DFT results

Crystal; Space group; Case; Method; Remark; Result
Mg2Cd3Se2Te3; Imm2; at 4 GPa; GGA-PBEsol; doubtful; "mean electronic relative permittivity 6.931; long-wavelength refractive index (mean over directions) 2.633"
CuPSe; Pnma; -; AM05; -; density of states within about 0.4 eV of the Fermi level 0.205 states/eV per atom